Computed values

BaMg2Pt2 in I4/mmm
functional: r2SCAN meta-GGA
formation energy: -0.84 eV per atom

CuGaCl4 in P-42c
functional: r2SCAN meta-GGA
formation energy: -1.07 eV per atom

Ca3Cu2P2S in R-3m
functional: r2SCAN+rVV10
formation energy: -1.37 eV per atom

HgGa2Se2S2 in C2
functional: HSE06+D3
formation energy: -0.65 eV per atom

ZrSiSb in P4/nmm
functional: r2SCAN+rVV10
formation energy: -0.66 eV per atom

NaCl-type calcium selenide
functional: r2SCAN+rVV10
formation energy: -2.34 eV per atom
lab value: formation enthalpy = -368.4 kJ/mol

alpha-lithium gallate
functional: r2SCAN+rVV10
formation energy: -2.23 eV per atom

TbNiAl2 in Cmcm
functional: r2SCAN meta-GGA
formation energy: -0.68 eV per atom

aluminum arsenate in Cmmm
functional: r2SCAN+rVV10
formation energy: -2.24 eV per atom
lab value: AlAsO4 (P3121): formation enthalpy = -2.4721 eV/atom (298.15 K)

LaMgGa in P-62m
functional: r2SCAN+rVV10
formation energy: -0.54 eV per atom

KSrBi2O6 in Pmc21
functional: GGA-PBEsol
formation energy: -1.57 eV per atom

ThGa in I41/amd
functional: GGA-PBE
formation energy: -0.51 eV per atom

Sc2Hf9N12 in R-3m
functional: r2SCAN meta-GGA
formation energy: -1.89 eV per atom

dicobalt phosphide in Fm-3m
functional: GGA-PBE
formation energy: -0.58 eV per atom
lab value: Co2P (Pnma): formation enthalpy = -196 kJ/mol, or -0.677 eV/atom (298 K)

CsPt4P3 in P4/mmm
functional: r2SCAN+rVV10
formation energy: -0.47 eV per atom

La3Ni4B4C3 in I4/mmm
functional: r2SCAN meta-GGA
formation energy: -0.43 eV per atom